According to optB86b-vdW, a parallel bilayer of H-WTe2 on ZrS2 in AbC BcB stacking (bottom-up stacking notation, uppercase anions, strained into a commensurate 1×1 cell) (remark: not checked against measurements; rough, as the gap is nearly or fully closed; sensitive to the choice of valence shells) has an energy relative to AbC AbA stacking of 17.44 meV per unit cell and an interlayer spacing d (between the facing atomic planes) of 3.219 Å.